Computed values

4H-indium nitride / r2SCAN meta-GGA / theoretical density: 6.86 g/cm³ / energy relative to the most stable decomposition products: 7 meV/atom / cohesive energy: 3.69 eV/atom / electronic DOS g(EF): 0.00 per eV per atom; vs experiment: InN (wurtzite, P63mc): density = 6810 kg/m³ (300 K), cohesive energy = 175 kcal/mol